1. TiSi2 (space group Fddd), randomly placed Co atoms on Ti sites, 2.9 per 100 lattice sites, or 9% of the Ti sites: DFT (PBEsol) ρ_calc 4.27 g/cm3, (V − V_perfect)/V_perfect at equal number of lattice sites (uncertainty ≥ 0.5 pp) -1.3 %
2. diamond cubic silicon, boron-iron pair (B(Si)–Fe(i)), μ_tot(q = +1) = 4 μB, μ_tot(q = 0) = 3 μB: hybrid DFT (HSE06) (remark: such values missed their lab check) full width at half maximum of the emission band at 0 K for electron capture at charge +1 0.12 eV
3. a 5-layer stack of WS2 in AbA BcB CbC BcB CaC stacking, sites lettered from the bottom, anions in capitals: rev-vdW-DF2 (remark: not checked against measurements; this method probably binds layers somewhat too strongly) binding energy per interface between layers 22.71 meV Å⁻²
4. gas-phase dissociative electron attachment e⁻ + Ru(CO)2(tBu-dad) → Ru(CO)(tBu-dad)⁻ + CO, tBu-dad: 1,4-di-tert-butyl-1,4-diazabutadiene: PBE0-D3(BJ)//ωB97X-D3(BJ) (remark: not checked against measurements; a ground state's spin is unsure) thermochemical onset at 0 K 1.18 eV
5. HfO2 (hafnia), struck Hf lattice atom, monoclinic baddeleyite, a < b < c, β = 99°, 7-fold coordinated by O, 192-atom cell at 0 K, recoil about 3° off [-100] and 46° from the nearest bond direction, path passing 0.9 Å from the O atom 3.4 Å ahead, single trajectory at 46.9 eV recoil energy: DFT (r2SCAN) (remark: not checked against measurements) stored energy E_stored of the displacement damage after structural relaxation 11.92 eV
6. regular Si-Si bond + H, near the SiO2/Si0.5Ge0.5(001) interface (Si0.5Ge0.5 strained to Si), in the Si0.5Ge0.5, 1.6 Å away from interface 1: TASK (remark: one site in one model; shallow levels aren't counted; its depth differs with its charge) q(E_F = E_VBM), Si0.5Ge0.5 1 e, equilibrium charge state with E_F at the conduction band edge of Si0.5Ge0.5 -1 e
7. a Si vacancy near the interface of SiO2 on the polar faces of 4H-SiC (model 3), 5.8 Å into the 4H-SiC from interface 1, the Si face, (0001), of 4H-SiC against SiO2, at a site bonded to 4 C: hybrid DFT (HSE06) (remark: one site in one model; this method missed its lab check) effective U for charge state -2 0.41 eV, effective U for charge state -3 0.57 eV
8. monoclinic (P21/c) ZrO2 with Al on 3.12% of the cation sites and Cl on 1.56% of the anion sites, stress-free, one quasi-random Zr31AlO63Cl cell: hybrid DFT (HSE06) ε_r^S (static, mean) 19.2, lowest principal static dielectric constant at constant strain 16.4, intermediate principal component of the static permittivity tensor (clamped) 19.8, largest principal static dielectric constant at fixed strain 21.3
9. crystalline Ni(C7H18P2)2 (C7H18P2 SMILES: CP(C)CCCP(C)C), molecular solid, C2/c, 2 f.u. per primitive cell: PBE0-D4//rev-vdW-DF2 (remark: the same calculation in rev-vdW-DF2 missed its lab check on differences between like compounds) static energy of sublimation ΔE_sub, phonons and molecular vibrations excluded 100.9 kJ mol⁻¹, estimated sublimation enthalpy ΔH_sub at 298 K (static ΔE_sub − 2RT) 95.9 kJ mol⁻¹, D4 dispersion correction to the static sublimation energy 124.2 kJ mol⁻¹
10. an O vacancy with added NH near the interface of amorphous Al2O3 on amorphous InGaZnO4, 0.4 Å into the amorphous Al2O3 from interface 2: HISS (remark: one site in one model; shallow levels aren't counted; the passivant doesn't stay bonded at the defect; includes a wider rearrangement of the stack; a more oxidized form may be more stable; a charge that is stable in HSE06 wasn't tried in r2SCAN) stable charge state at the a-InGaZnO4 VBM 6 e
11. a-InZnO (In:Zn = 1:5), O atom (bonded to 1 In and 3 Zn at 1.96 to 2.10 Å), defect-free, melt-quenched sample 4: r²SCAN with semicore states (remark: such values missed their lab check; a learned potential made the glass; the sign means little, as η is near 1) ¹⁷O QCC (C_Q) 3.15 MHz
12. surface reaction Ir(CH2CHCH2)3_ads → Ir(CH2CHCH2)2(CH2CHCH)_ads + H_ads on Ir(111) with 1.9 × 10¹⁴ cm⁻² of preadsorbed CH2CHCH2, slab cell with a surface area of 1.61 nm²: harmonic transition-state theory on r²SCAN+rVV10//rev-vdW-DF2 (remark: the same calculation in rev-vdW-DF2 missed its lab check on clean surfaces' barriers; any barrier to entering the layer is left out; may be too fast, as any rise to the separated fragments isn't counted) base-10 logarithm of the reaction probability per incident gas molecule at 300 °C, if not blocked by the layer 0.0